{"formula": "barium nitride Ba2N", "sg": "R-3m, rhombohedral", "case": "(11-20) face, 5.9 Å thick film", "xc": "DFT (r2SCAN)", "work function [eV]": 2.09}
{"formula": "titanium bismuth aluminum oxide TiBi2AlO6", "sg": "R-3, rhombohedral", "case": "(11-20) face, 8.3 Å thick film", "xc": "DFT (PBEsol)", "surface energy [J/m2]": 0.83}
{"formula": "BiSbSeTe2", "sg": "R3m", "case": "sheet, 2 layers", "xc": "r²SCAN+D3(BJ)", "mean distance to the nearest neighbour [Å]": 3.011, "height between the outermost atoms [Å]": 17.37, "mean spacing of the layers [Å]": 10.23}
{"formula": "Li2F", "sg": "P-3m1", "case": "(11-20) surface, 5.8 Å film", "xc": "RPBE", "remark": "doubtful: it includes the strain energy of another functional's geometry", "surface energy [J/m2]": 0.35}
{"formula": "gallium phosphide GaP", "case": "slab model of the (11-20) surface, ≈8 Å thick, P → As substitution at the outermost P sites", "xc": "HSE06@PBE", "ionization energy [eV]": 5.70}
{"formula": "Ta-Mo compound TaMo", "case": "slab model of the (010) surface, approx. thickness: 14 Å, orientation: {110} (parent cubic basis), substitution: Ti for outermost Ta", "xc": "BLYP", "work function [eV]": 4.10}
{"formula": "magnesium calcium chloride MgCaCl4", "sg": "P2/m, monoclinic", "xc": "PBE+D3(BJ)", "lattice constant a [Å]": 6.154, "lattice constant b [Å]": 3.840, "lattice constant c [Å]": 6.713, "density [g/cm³]": 2.311, "mean distance to the nearest neighbour [Å]": 2.551, "β of the conventional cell [°]": 110.9}
{"formula": "HfZr2CN2", "sg": "P3m1, trigonal", "case": "vanadium replacing zirconium (next to 6 N), 1 of 8 replaced", "xc": "DFT (PBEsol)", "remark": "doubtful: the run may have ended in a false, metastable or unconverged electronic or spin state", "substitution energy [eV]": 2.27}
{"formula": "CaMg2Bi2", "sg": "P-3m1", "case": "neutral Bi interstitial, 30-atom cell", "xc": "DFT (PBEsol)", "largest shift of a host atom [Å]": 2.566}
{"formula": "ordered HfGe0.5Si0.5O4", "sg": "C2, monoclinic", "case": "niobium replacing hafnium (site 2 of 2), 1 of 4 replaced", "xc": "DFT (PBE)", "remark": "doubtful: it relaxed to a cell whose proportions differ from the given one's by over 8%", "net spin moment of the cell [μB]": 0.999, "largest spin moment on one atom [μB]": 0.770}
{"formula": "LaScTe", "sg": "P4/nmm", "case": "(100) surface, 6.7 Å film", "xc": "DFT (r2SCAN)", "work function [eV]": 3.07}
{"formula": "TaVTeSe7", "sg": "P1, triclinic", "xc": "TPSS", "theoretical band gap [eV]": 0.00}